First-principles data

non-crystalline InGaZnO₄, O atom (bonded to 2 Ga and 1 Zn; 3.51 Å from the defect) at an O vacancy holding two H (charge +2; as one H on metal and a hydroxyl; the missing O was bonded to 2 Ga and 1 Zn; nearest metals Ga at 1.8 Å, Ga at 1.9 Å, Zn at 2.5 Å, Zn at 3.9 Å and Ga at 3.9 Å) / r²SCAN (remark: such values missed their lab check; a learned potential made the glass) / quadrupole coupling C_Q of ¹⁷O 4.85 MHz / field-gradient asymmetry η 0.44